bare TiC(100) slab, reaction MoOCl4 → MoOCl3* + Cl*, 1.21 nm² cell | r2SCAN+rVV10 | Mo-Cl distance at the transition state (a bond that the reaction breaks): 3.62 Å | lower bound on the transition state's imaginary frequency: 55 cm-1 | zero-point correction to the transition-state energy (relative to the separated reactants): 0.02 eV
W(110), with half a layer of O in threefold hollows (2×1), reaction MoOCl4 → MoOCl3* + Cl*, 1.13 nm² cell | r2SCAN+rVV10 (remark: a structure isn't fully relaxed) | Mo-Cl distance at the transition state (a bond that the reaction breaks): 2.83 Å | lower bound on the transition state's imaginary frequency: 78 cm-1